Q: What does PET-OMAD-S (machine-learned potential) give for Nb4Cu [Fmmm]?
A: The compression modulus is 152 GPa.

Task: estimate the HISS+SOC result for NaLiSn2I6 [R3].
Answer: compression modulus 8 GPa

Q: What does PBEsol give for Zn2ScNO2 [Cmc21]?
A: The compression modulus is 127 GPa.

Q: What does rev-vdW-DF2 give for Sr2TeBr2 [R-3m]?
A: The compression modulus is 18 GPa.

Q: What does PBEsol give for ZrAu [P4/nmm]?
A: The compression modulus is 144 GPa.

Task: estimate the PBEsol result for RbK3I4Br2Cl2 [P1].
Answer: compression modulus 11 GPa

Task: estimate the PBEsol result for KNaCa2F2Br4 [Amm2].
Answer: compression modulus 25 GPa

Q: What does PBEsol give for LiTi2C [R3m]?
A: The compression modulus is 70 GPa.

Task: estimate the PBEsol result for LaRhPoO6 [P312].
Answer: compression modulus 132 GPa

Q: What does PBEsol give for CdZn5S3Se3 [P3m1]?
A: The compression modulus is 68 GPa.

Task: estimate the PET-OMat-S+D3(BJ) (machine-learned potential) result for Ba2SrAs2 [P-3m1].
Answer: compression modulus 32 GPa

Task: estimate the MACE-MPA-0 (machine-learned potential) result for ZrTa2AlC2 [P63mc].
Answer: compression modulus 201 GPa

Q: What does PBEsol give for Mg2PbSnTe4 [P2/m]?
A: The compression modulus is 48 GPa.

Q: What does MACE-MPA-0 (machine-learned potential) give for Cs3RbAu2As2 [Pm] (remark: doubtful: it relaxed to a cell whose proportions differ from the given one's by over 8%)?
A: The compression modulus is 15 GPa.

Q: What does optB88-vdW give for Tl3Cd2Cl7 [I4/mmm]?
A: The compression modulus is 28 GPa.

Q: What does PET-OMat-S (machine-learned potential) give for TiV2Mo [F-43m]?
A: The compression modulus is 160 GPa.

Q: What does PET-MAD-S 1.6+D3(BJ) (machine-learned potential) give for InGa4BSb6 [P3m1]?
A: The compression modulus is 54 GPa.

Q: What does PBEsol give for Ta5Mo3 [Pmm2]?
A: The compression modulus is 233 GPa.

Q: What does PBEsol give for NaNbSe2 [P63/mmc]?
A: The compression modulus is 68 GPa.

Task: estimate the PET-OMat-S+D3(BJ) (machine-learned potential) result for YTeBr [P4/nmm].
Answer: compression modulus 61 GPa

Q: What does PBEsol give for PbAg2SiS3Se [P1]?
A: The compression modulus is 41 GPa.

Q: What does MACE-MPA-0 (machine-learned potential) give for Ta2NbRu6Pt3 [C2/m]?
A: The compression modulus is 295 GPa.

Q: What does SevenNet-0+D3(BJ) (machine-learned potential) give for TeP2O6F2 [P-3]?
A: The compression modulus is 13 GPa.

Task: estimate the PBEsol result for In5AlP4As2 [P3m1].
Answer: compression modulus 65 GPa

Task: estimate the SevenNet-0 (machine-learned potential) result for V2Pd5Pt [I4/mmm].
Answer: compression modulus 167 GPa

Task: estimate the PET-OMat-S (machine-learned potential) result for Zr2NbIr2 [Immm].
Answer: compression modulus 176 GPa

Q: What does PBEsol give for MnAlSi [I4mm]?
A: The compression modulus is 182 GPa.

Task: estimate the vdW-DF-cx result for ZnCN2 [R-3m].
Answer: compression modulus 126 GPa

Task: estimate the PBEsol result for MgCd3TeS2Se [Pm].
Answer: compression modulus 52 GPa

Task: estimate the PET-OMat-S (machine-learned potential) result for Be2MgCdSe4 [I-4].
Answer: compression modulus 57 GPa

Q: What does PBEsol give for CaMg3H4P4 [P2]?
A: The compression modulus is 25 GPa.

Q: What does MACE-MPA-0 (machine-learned potential) give for RuRhZnSn [F-43m]?
A: The compression modulus is 173 GPa.